Calculated properties

r2SCAN on HSE06 geometries run on HfO2 (space group Pca21), C on O's site next to N on O's site, charge 0, spin 1/2, on the O site with 4 Hf at a mean 2.18 Å and the O site with 4 Hf at a mean 2.18 Å, about C1 symmetry, nucleus: C with 1 N at 1.45 Å and 4 Hf at 2.18 to 2.57 Å, part of the defect and with the most spin (remark: the electron may be partly the host's own) finished: net spin within the atom's Voronoi cell = 0.547 electrons
r2SCAN ΔSCF on r2SCAN+rVV10 geometries run on bare Pd(111), surface Pd atom (bonded to 9 Pd, and to Mg of the adsorbate; level with the adsorbate-free surface's top heavy atom; one of 3 alike) beside reacted MgCp2 (split into C5H5Mg (on Pd) and C5H5 (on Pd)), coverage 0.95 per nm² (remark: its lab check passed, but had no case like this; other products may be lower) finished: Pd 3d5/2 BE (vs. EF, one-point calibration to experiment) = 335.14 eV, Pd 3d5/2 binding energy shift relative to the substrate peak = 0.06 eV, Pd 3d5/2 initial-state shift vs. the substrate line = -0.27 eV, ΔBE_final(Pd 3d5/2) vs. substrate peak = 0.33 eV
RPBE on r2SCAN geometries run on Mg at an Zr site in a-Ni50Zr50, mean across local environments, one per site (remark: not checked against measurements; a learned potential made the glass; only 2 sites gave a value; sites were chosen for an easy hop of the host's atom) finished: binding energy to a neighboring Zr vacancy (positive = attractive) = 0.01 eV, barrier to jump into a neighbouring Zr vacancy = 0.20 eV
rev-vdW-DF2//r2SCAN+rVV10 run on pristine GaSb(110), etch step *GaF + HF(g) → *GaF-F + H (on 1 Sb), where F is shared with Ga (HF splitting its H-F bond; once the site has reacted with 1 HF), supercell cross-section 1.58 nm² (remark: not checked against measurements) finished: reactant adsorption energy (negative if bound) = -0.73 eV, energy of the product state with respect to the non-interacting reactants = -0.33 eV
r2SCAN+rVV10 run on hydroxylated α-cristobalite SiO2(101) (4.9 OH/nm², single silanols), etch step (*NH)SiF2(CH3) + HF(g) → *NH2 + SiF3(CH3)(g) (HF breaking the last Si-N back bond), supercell cross-section 1.63 nm² finished: vibrational zero-point correction to ΔE‡ with respect to the pre-reaction adsorption complex = 0.04 eV, zero-point vibrational energy (ZPVE) contribution to the transition state energy relative to isolated reactants = 0.13 eV, change in zero-point energy upon adsorption, before reaction = 0.08 eV, ZPE(separated products) − ZPE(separated reactants) = 0.07 eV
DFT (r2SCAN) run on molybdenum carbide MoC (space group P-6m2), Pd diffusion via vacancies, substituting for C, as a complex with a vacant C site finished: Q_Bader(Pd), lowest-energy state = -0.52 e, Pd magnetic moment in the lowest-energy configuration = 0 Bohr magnetons, relaxation volume in the lowest-energy state = 11.5 Å^3, nearest palladium-molybdenum separation in the lowest-energy state = 2.38 Å, nearest palladium-carbon separation in the lowest-energy state = 2.40 Å
B3LYP-D4/C-PCM run on intermediate state in Si-O bond cleavage by F⁻(aq) in SiO2 modeled as the cluster Si(OH)2F-OSiH3, 2 further explicit waters, etchant at 1 mol/L, associative path; at this point: adduct finished: interatomic distance r(Si-O) for the bond to the departing group = 1.668 Å
a mean-field microkinetic model on optB88-vdW//rev-vdW-DF2 (worse than guessing on published processes) run on thermal ALD of Ir on Ir(100) from Ir(hfac)(CO)2, then O3, then H2, doses: 10 Pa for 2 s then 100 Pa for 10 s then 100 Pa for 10 s, with 5 s purges, hfac: hexafluoroacetylacetonate (remark: this model missed its lab check; the model has no sink for the precursor's carbon, so any that stays limits growth; no sign that the precursor is stable; near this end, the outcome rests on a by-product's vapour pressure, which is very unsure; near this end, the cycles swing, perhaps falsely, and their mean is taken) finished: highest temperature of the ALD window, scanned from 50 to 400 °C = 400 °C
LDA on r2SCAN+rVV10 geometries run on slab of Pca2_1 Hf0.5Zr0.5O2(111) in contact on both sides with the (111) surface of short-circuited platinum electrodes, 6 cation planes thick, ordered alloy, fcc Pt strained to fit the film, abrupt single-domain model, polarization counted from cubic fluorite, with 1/2 H added for each outermost cation at its top interface, at the top electrode (remark: the same calculation in r2SCAN+rVV10 missed its lab check; an electrode reconstructed; includes any change in the interface's bonding) finished: change in electron barrier height on polarisation reversal (pointing away from the electrode minus towards it) = -0.08 eV
DFT (r2SCAN) run on near-interfacial H_i defect in an a-HfO2/a-Al2O3 stack, 1.9 Å deep in the amorphous Al2O3 measured from interface #1, number of bonds: 1 to O for charge +1 e, 2 to Al for charge -1 e (remark: one site in one model; shallow levels aren't counted) finished: energetically favored charge state with the Fermi level at the top of the valence band of amorphous HfO2 = 1 e, q at EF = E_CBM of amorphous HfO2 = -1 e
HSE06 on r2SCAN geometries run on amorphous ternary oxide containing gallium and zinc in a mole ratio of 1 to 1, O atom (neighbours Ga at 1.85 Å (which has 4 O), Zn at 1.87 Å (3 O), Zn at 1.95 Å (4 O); 3.61 Å from the defect) at an O vacancy holding one H (charge 0; as H on metal; the missing O was bonded to 2 Ga and 2 Zn; nearest metals Ga at 1.7 Å, Ga at 1.9 Å, Zn at 2.2 Å, Zn at 2.4 Å and Zn at 3.5 Å) (remark: not checked against measurements; a learned potential made the glass; this form is never the stable one in HSE06) finished: A_iso(¹⁷O) = -59.6 MHz, smallest-magnitude principal value of the ¹⁷O hyperfine tensor = -48.5 MHz, principal ¹⁷O HFCC (middle in magnitude) = -48.7 MHz, principal ¹⁷O hyperfine coupling constant of largest magnitude = -81.5 MHz
RPBE run on regular Si-O bond near the Si4O5N2/Si(001) interface, 1.4 Å into the amorphous Si4O5N2 from interface 1, total charge 0, reaction: among the atoms of Si-O + H2O, a step that breaks O-H and forms Si-O and O-H (remark: one path at one site in one model; a more direct path may be much lower; not checked against measurements) finished: saddle-point energy relative to the neutral site and H2O at infinite separation = 2.17 eV
PBEsol + non-self-consistent spin-orbit coupling on rescaled r2SCAN geometries run on OsSi (space group Pm-3m), free-standing 1.03 nm thick (100) film, 7 atomic layers, both faces Si-terminated, 300 K, current along [010] (remark: not checked against measurements; functionals differ widely on its moments) finished: width-normalized ballistic conductance at ΔEF = -0.2 eV = 10.1 G₀/nm, width-normalized ballistic conductance at ΔEF = -0.1 eV = 10.4 G₀/nm, width-normalized ballistic conductance at ΔEF = +0.1 eV = 11.6 G₀/nm, width-normalized ballistic conductance at ΔEF = +0.2 eV = 10.6 G₀/nm
r2SCAN+rVV10 on rescaled rev-vdW-DF2 geometries run on W_Ta in ε-TaN(10-11) (N termination, site depth 0.9 Å) (remark: the same calculation in rev-vdW-DF2 missed its lab check on pure metals) finished: substitution energy of W for Ta relative to bulk W and bulk Ta = 1.64 eV, impurity segregation energy, E(this site) − E(same site type 3.3 Å deep) = 0.06 eV
r2SCAN ΔSCF on r2SCAN+rVV10 geometries run on α-Al2O3(0001) chlorinated to 5.1 terminal Cl and 5.1 bridging OH per nm², N atom (in C9H24HfN3; bonded to 2 C and Hf, and to Al of the surface; one of 2 alike) of the adsorbed product of the step O-H* + Hf(NEtMe)4 → O-Hf(NEtMe)3* + HNEtMe, coverage = 0.73/nm2 (remark: its lab check passed, but had no case like this; the product may have lower forms) finished: EB(N 1s) (adsorbate-free surface E_vac = 0, calibrated to one experimental line) = 405.29 eV
LAK on r2SCAN geometries run on amorphous In-Ga-Zn-O (In:Ga:Zn = 1:4:1), O atom (bonded to 3 Ga; 2.86 Å from the defect) at interstitial H (charge -1; as H on metal; nearest metals Ga at 1.6 Å, Zn at 1.8 Å, Ga at 2.8 Å, Ga at 2.9 Å and Ga at 3.0 Å) (remark: such values missed their lab check; a learned potential made the glass; usually not the lowest form at this charge) finished: NQCC C_Q for ¹⁷O = 5.34 MHz
RPBE run on Ga diffusion in bulk Rh (remark: the same calculation in r2SCAN missed its lab check) finished: energy of substitutional Ga relative to the lowest-energy Ga configuration there = 0.00 eV, ΔE(Ga_Rh–V_Rh) vs. the lowest-energy Ga configuration there = 1.60 eV
DFT (r2SCAN) run on amorphous ternary oxide containing indium and zinc in a mole ratio of 1 to 3, Zn atom (bonded to 4 O; 2.13 Å from the defect) at an O vacancy (charge +2; the missing O was bonded to 1 In and 3 Zn; nearest metals Zn at 2.1 Å, Zn at 2.1 Å, In at 2.5 Å, Zn at 2.8 Å and In at 3.3 Å) (remark: not checked against measurements; a learned potential made the glass; without the cell's charged background, about 0.2 eV higher per unit of positive charge; with the core hole its sign may differ) finished: Zn 1s binding energy shift in the initial-state approximation, relative to the Zn mean in the pristine film = 0.66 eV, initial-state Zn 1s core-level shift (CLS) from the same atom's binding energy in the pristine structure = 0.31 eV
binary-encounter-Bethe (BEB) theory on Hartree-Fock orbitals with an ωB97M-V threshold run on gaseous Co(CO)2(NO)(SMe2), name: dicarbonyl(dimethyl sulfide)(nitrosyl)cobalt (remark: not checked against measurements; its ionization threshold is unsure; Hartree-Fock's electronic state differs from DFT's, so it's rougher; spin-contaminated) finished: electron-impact ionization rate constant (Maxwellian EEDF, Te = 2 eV) = 5.5e-16 m³/s, electron-impact ionization rate constant (Maxwellian EEDF, Te = 3 eV) = 3.4e-15 m³/s, electron-impact ionization rate constant (Maxwellian EEDF, Te = 5 eV) = 2e-14 m³/s, electron-impact ionization rate constant (Maxwellian EEDF, Te = 10 eV) = 1.1e-13 m³/s
PBEsol on rescaled r2SCAN geometries run on intermetallic AuAl2 (space group Fm-3m), freestanding 0.21 nm (110) film, 1 atom thick, at 300 K, current in the [1-10] direction (remark: not checked against measurements) finished: width-normalised Sharvin conductance GSh/W = 4.49 G₀/nm, Sharvin conductance per unit cross section GSh/A = 1.64 ×10¹⁵ S/m², (G_bal/A)/(G_bal/A)_bulk = 2.29, σ/σ_bulk (same constant τ) = 1.75
ωB97X-D3(BJ) run on transition state of the gas-phase protolysis MoHCp(CO)3 + HCl → MoHCl(CO)3 + CpH, S = 0 pathway finished: length of the Mo-C bond being cleaved = 2.38 Å, Mayer bond order of the breaking Mo–C bond = 1.16, length of the H-Cl bond being cleaved = 1.35 Å, Mayer bond order of the breaking H–Cl bond = 0.76, distance between the Mo and Cl atoms of the bond being made = 2.70 Å, BO_Mayer(Mo–Cl) of the forming bond = 0.39
PW6B95-D3(BJ)//ωB97X-D3(BJ) run on gas-phase ligand exchange Ir(acac)(cod) + AlCl3 → Ir(cod)Cl + Al(acac)Cl2, acac: acetylacetonate, cod: 1,5-cyclooctadiene (remark: not checked against measurements) finished: heat of reaction ΔH at 298 K = -76.6 kJ mol⁻¹
r2SCAN+rVV10 run on lone cadmium atom on a free-standing one-layer 1T-TiS2 membrane with one missing S atom in the top face, in its adsorbed configuration, reached from the upper face (remark: this method missed its lab check) finished: height above the mid-plane of the sheet = 1.91 Å
HISS run on cubic Y2O3 (space group Ia-3), Mn on Y's site, on the Y site with 6 O neighbours at a mean 2.28 Å, net spin 4 μB at charge +2 and 3 μB at charge +1 (remark: the same atoms are lower as another defect; such values missed their lab check) finished: relaxation energy in charge state +2, from the equilibrium geometry of charge state +1 = 1.23 eV, Huang–Rhys factor in charge state +2, starting from the geometry of charge state +1 = 33, effective mode energy in charge state +2, one-dimensional +2/+1 configuration coordinate = 32 meV, relaxation energy in charge state +1, from the equilibrium geometry of charge state +2 = 1.39 eV, Huang–Rhys factor in charge state +1, starting from the geometry of charge state +2 = 36, effective mode energy in charge state +1, one-dimensional +2/+1 configuration coordinate = 35 meV
r2SCAN with a full core hole run on amorphous In-Ga-Zn-O (In:Ga:Zn = 2:3:1), O atom (of a hydroxyl; neighbours Ga at 1.87 Å (which has 4 O), Ga at 2.26 Å (5 O), In at 2.32 Å (6 O); H at 0.993 Å; 0.99 Å from the defect) at interstitial H (charge +1; as a hydroxyl; nearest metals Zn at 2.3 Å, Zn at 2.4 Å, Ga at 2.4 Å, Ga at 2.5 Å and In at 3.0 Å), spectral broadening 1 eV, measured ZnO peak used as the energy calibration standard (remark: not checked against measurements; a learned potential made the glass) finished: σ_peak (O K-edge absorption, 1st of 2 peaks) = 0.85 Mb, O K-edge XAS peak cross-section (peak 2 of 2) = 1.29 Mb
r2SCAN-D4/SMD//B3LYP-D4 with no outer waters run on aqueous conversion of [Fe(C2H7NO)2(H2O)2]²⁺ (octahedral, quintet, ligand bound by 2 alcohol OH and 2 amine N, protonated at coordinated alcohol O ×2) to [Fe(C2H7NO)2(H2O)3]²⁺ (octahedral, quintet, ligand bound by 1 alcohol OH and 2 amine N, protonated at alcohol O and coordinated alcohol O), balanced by liquid water; ligand, in any protonation state: ethanolamine (remark: not checked against measurements) finished: change in standard Gibbs free energy at 25 °C = 15.2 kJ mol⁻¹
PBEsol (partly with r2SCAN force constants) + T-matrix and Boltzmann transport run on diamond-cubic Ge (space group Fd-3m), interstitial B, charge -1, no free-carrier scattering (remark: the same calculation in r2SCAN missed its lab check on dopants that give free carriers; rough, as its electronic state depends on the k-points; the host's gap nearly or wholly closes in this functional; sensitive to a small gap between the defect's levels) finished: n_defect for a 10% reduction in κL at room temperature = 6.1e+18 cm^-3, n_defect for a 50% reduction in κL at room temperature = 1.1e+20 cm^-3
r2SCAN+rVV10 on rescaled rev-vdW-DF2 geometries run on substitutional Zr at the Si site 0.6 Å below the Co/Si-terminated CoSi(100) surface (remark: the same calculation in rev-vdW-DF2 missed its lab check on pure metals; the slab may have a lower magnetic state; the clean slab may be magnetic) finished: substitution energy of Zr for Si relative to bulk Zr and bulk Si = 0.37 eV
HSE06 ΔSCF on r2SCAN+rVV10 geometries run on hydroxylated (0001) surface of wurtzite ZnO with 5.6 bridging OH groups per nm², surface O atom (bonded to H and 2 Zn; accepting an H bond from O; 0.2 Å above the adsorbate-free surface's top heavy atom) beside the adsorbed product of the step O-ZnEt* + H2O2 → O-Zn(OEt)* + H2O (earlier: ZnEt2 binds at O-H and loses Et as C2H6), coverage = 0.92/nm2 (remark: its lab check passed, but had no case like this; the slab has an unscreened polarization field; the slab's own field lowers the top's lines by roughly 0.2 eV against the substrate's; the product may have lower forms) finished: EB(O 1s) (adsorbate-free surface E_vac = 0, calibrated to one experimental line) = 534.44 eV, O 1s binding energy shift relative to the substrate peak = 1.32 eV
HSE06 on r2SCAN geometries run on bulk InSb (F-43m) in which 3.12% of the antimony sites are occupied by tin (impurity density 4.5×10²⁰ cm⁻³), periodically repeated neutral impurity, at the pure host's r2SCAN+rVV10 lattice constants, SOC not included (remark: not checked against measurements) finished: valence-band shift ΔEv relative to the undoped crystal, aligned at the host cores = 0.106 eV, unfolded spectral weight of the valence band maximum = 96 %, Sn contribution to the valence band maximum = 4.3 %, doping-induced conduction band edge shift (aligned at the host cores) = 0.067 eV, unfolded weight at the conduction band edge Ec = 99 %, Sn-projected weight of the conduction-band edge = 1.2 %
HSE06 on r2SCAN geometries run on amorphous In-Ga-Zn-O (In:Ga:Zn = 1:3:2), Zn atom (bonded to 5 O; 2.34 Å from the defect) at interstitial H (charge +1; as a hydroxyl; nearest metals Zn at 2.3 Å, In at 2.6 Å, Ga at 2.8 Å, Zn at 2.9 Å and Ga at 2.9 Å) (remark: such values missed their lab check; a learned potential made the glass; includes a lasting rearrangement of the glass) finished: ⁶⁷Zn NQCC (C_Q) = 16.7 MHz
binary-encounter-Bethe (BEB) theory on G0W0 levels//ωB97X-D3(BJ) run on gaseous YCl2(SH), name: dichloro(sulfanyl)yttrium (remark: not checked against measurements) finished: total electron impact ionisation cross-section at 100 eV = 14.7 Å², total electron impact ionisation cross-section at 200 eV = 11.2 Å², total electron impact ionisation cross-section at 500 eV = 6.34 Å², total electron impact ionisation cross-section at 1000 eV = 3.78 Å²